DFT results

1. RbGdFeO₃ [P2₁/m]: r²SCAN+U ΔH_f -2.32 eV atom⁻¹
2. SrAu₁₀Al₂ [Fmmm]: r2SCAN ΔH_f -0.37 eV atom⁻¹
3. Ba3Al2Sn4 [C2/m]: r2SCAN ΔH_f -0.62 eV atom⁻¹
4. YNi4Pt [Cmmm]: r2SCAN ΔH_f -0.47 eV atom⁻¹